band alignment (HSE06, as a correction to r2SCAN) predicts that Gd2WO6 (120) in No. 19 has a barrier for electrons from GaAs by HSE06 of 1.10 eV, a barrier for holes from GaAs by HSE06 of 2.50 eV and a limiting barrier from GaAs by HSE06 at the most stable face of 1.10 eV.
band alignment (HSE06, as a correction to r2SCAN+rVV10) gives the (100) surface of Ca2V3O8 in C2/m (against: GaAs) a barrier for electrons from GaAs by HSE06 of 2.89 eV, a barrier for holes from GaAs by HSE06 of -1.92 eV and a limiting barrier from GaAs by HSE06 of -1.92 eV.
band alignment (HSE06, as a correction to r2SCAN+rVV10) predicts that the (11-20) surface of K2PbBe2F8 in R-3m (against: GaAs) (remark: the crystal distorts in a learned potential) has a barrier for electrons from GaAs by HSE06 of 1.86 eV, a barrier for holes from GaAs by HSE06 of 3.81 eV and a limiting barrier from GaAs by HSE06 of 1.86 eV.
band alignment (HSE06, as a correction to r2SCAN) gives zircon thorium orthogermanate (100) a barrier for electrons from GaAs by HSE06 of 1.44 eV, a barrier for holes from GaAs by HSE06 of 3.05 eV and a limiting barrier from GaAs by HSE06 at the most stable face of 1.44 eV.
band alignment (HSE06, as a correction to r2SCAN) predicts that orthorhombic perovskite lanthanum scandium oxide (100) (atoms: as cut, against: GaAs) has a barrier for electrons from GaAs by HSE06 of 1.62 eV, a barrier for holes from GaAs by HSE06 of 2.90 eV and a limiting barrier from GaAs by HSE06 of 1.62 eV.
band alignment (HSE06, as a correction to r2SCAN+U) gives SrNi4O8 (0001) in No. 166 (remark: about 3.3 eV less on a face of like energy) a barrier for electrons from GaAs by HSE06 of 2.37 eV.
band alignment (HSE06, as a correction to r2SCAN) gives ilmenite-type zinc metatitanate (10-14) (against: GaAs) a barrier for electrons from GaAs by HSE06 of 0.37 eV, a barrier for holes from GaAs by HSE06 of 3.06 eV and a limiting barrier from GaAs by HSE06 of 0.37 eV.
band alignment (HSE06, as a correction to r2SCAN) predicts that pyroxene-type BiGaO3 (012) (against: GaAs) has a barrier for electrons from GaAs by HSE06 of 0.00 eV, a barrier for holes from GaAs by HSE06 of 1.73 eV and a limiting barrier from GaAs by HSE06 of 0.00 eV.
band alignment (HSE06, as a correction to r2SCAN) predicts that the (110) surface of BiInO3 in Pna21 (remark: about 0.7 eV less on a face of like energy; a learned potential puts a cut that couldn't be used 0.13 J/m² lower) has a barrier for electrons from GaAs by HSE06 of 1.99 eV.
band alignment (HSE06, as a correction to r2SCAN+rVV10) predicts that defect chalcopyrite mercury selenogallate (102) in No. 82 (atoms: as cut, against: GaAs) has a barrier for electrons from GaAs by HSE06 of -0.34 eV, a barrier for holes from GaAs by HSE06 of 0.66 eV and a limiting barrier from GaAs by HSE06 of -0.34 eV.
band alignment (HSE06, as a correction to r2SCAN) gives lead titanium oxide (001) in No. 55 (against: GaAs) (remark: from the mean of two faces 1.1 eV apart; the crystal distorts in a learned potential) a barrier for electrons from GaAs by HSE06 of 1.06 eV, a barrier for holes from GaAs by HSE06 of 0.28 eV and a limiting barrier from GaAs by HSE06 of 0.28 eV.
band alignment (HSE06, as a correction to r2SCAN+rVV10) predicts that the (100) surface of TbAgSe2 in I41md (atoms: as cut, against: GaAs) (remark: 4f levels left out) has a barrier for electrons from GaAs by HSE06 of 1.24 eV, a barrier for holes from GaAs by HSE06 of -1.24 eV and a limiting barrier from GaAs by HSE06 of -1.24 eV.
band alignment (HSE06, as a correction to r2SCAN+rVV10) gives CsTbS2 (10-10) in No. 194 (against: GaAs) (remark: 4f levels left out) a barrier for electrons from GaAs by HSE06 of 2.25 eV, a barrier for holes from GaAs by HSE06 of -0.63 eV and a limiting barrier from GaAs by HSE06 of -0.63 eV.